Compound; Symmetry; Case; Functional; Result
tetragonal TaMo2O6; P4_2nm, tetragonal; -; r²SCAN+U; ΔE_f -2.48 eV atom⁻¹
SrCu2GeS4; I-42m; (001) surface; r²SCAN+rVV10; "E_vac − E_CBM (semilocal DFT) 4.00 eV; E_vac − E_VBM (semilocal DFT) 4.99 eV"
triclinic Ca4TiN4; P-1, triclinic; -; DFT-HSE06; "calculated minimum direct band gap 2.63 eV; ρ 3.12 g cm⁻³; decomposition energy (negative if stable) -52 meV per atom"
rhombohedral Bi2SbTe; R-3m, rhombohedral; neutral vacant bismuth site; r²SCAN+rVV10; change in net spin moment caused by a single vacancy 0.00 Bohr magnetons